Within DFT (PBE), Nb2VN3 (Cm) is found to have a shortest V–X distance (X in the first shell) of 2.146 Å and a longest V bond length in the first coordination shell of 2.216 Å.
MgV$_{2}$O$_{6}$ (magnesium metavanadate) (C2/m) was studied in DFT (PBE), where its shortest V–X distance (X in the first shell) equals 1.643 Å and its longest V bond length in the first coordination shell equals 2.104 Å.
Within PBE+D3(BJ), GaVTe$_{4}$ (P2/m) is found to have a shortest V–X distance (X in the first shell) of 2.674 Å and a longest V bond length in the first coordination shell of 2.720 Å.
Within DFT (PBEsol), InCrV$_{2}$O$_{8}$ (C2/m) is found to have a shortest V–X distance (X in the first shell) of 1.664 Å and a longest V bond length in the first coordination shell of 1.785 Å.
HfTiV$_{2}$O$_{8}$ (Imm2) (+1.6% biaxial strain in the (001) plane, other dimensions held) was studied in DFT (LDA) (remark: doubtful), where its shortest V–X distance (X in the first shell) equals 1.843 Å.
W$_{2}$TiVO$_{8}$ (Pmmm) was studied in DFT (PBE) (remark: doubtful: the cells may be in different spin or electronic states, so their differences needn't come from the stated change), where its shortest V–X distance (X in the first shell) equals 1.980 Å.
InVSe4 (P2/m) was studied in PBE+D3(BJ), where its shortest V–X distance (X in the first shell) equals 2.479 Å and its longest V bond length in the first coordination shell equals 2.500 Å.
TaNbV$_{2}$O$_{10}$ (Pm) (-1.2% biaxial strain in the (100) plane) was studied in DFT (r2SCAN) (remark: doubtful: two programs disagree under PBEsol), where its shortest V–X distance (X in the first shell) equals 1.582 Å.
TaVO$_{5}$ (P2$_{1}$/m) was studied in DFT (PBEsol), where its shortest V–X distance (X in the first shell) equals 1.590 Å and its longest V bond length in the first coordination shell equals 1.995 Å.
Within DFT (r2SCAN), TaVNb$_{2}$O$_{10}$ (Cm) (remark: doubtful: the cells may differ in a second way, such as a distortion that only some of them made, so their differences needn't come from the stated change) is found to have a shortest V–X distance (X in the first shell) of 1.654 Å and a longest V bond length in the first coordination shell of 2.106 Å.